With HISS, we obtain for CdGeAsP (I2$_1$2$_1$2$_1$) an energy of mixing from CdGeP2 and CdGeAs2 in the I-42d structure of 6.717 meV/atom.